Calculated properties

BiMg3Al5Te9 (bismuth magnesium aluminum telluride) (P1, no. 1) / HSE06 / calculated bandgap energy: 2.10 eV
In2GaAlAs4 (indium gallium aluminum arsenide) (I-4, no. 82) / HSE06 / calculated bandgap energy: 1.17 eV
TlCO3 (R-3) / HSE06 / calculated bandgap energy: 2.98 eV
β-gallium(II) sulfide (P63/mmc, no. 194) / HSE06 / calculated bandgap energy: 2.31 eV [experimental value: band gap = 2.53 eV]
CsSmMgSe3 (cesium samarium magnesium selenide) (Cmcm, no. 63) / HSE06 (remark: 4f levels left out) / calculated bandgap energy: 3.23 eV
CGe12Ni48Ta4 (Cmmm, no. 65), no spin / r²SCAN / calculated bandgap energy: 0.00 eV
MgHgO2 (P63/mmc) / HSE06 / calculated bandgap energy: 3.19 eV
CaLu2Te4 (R-3m) / HSE06 / calculated bandgap energy: 1.68 eV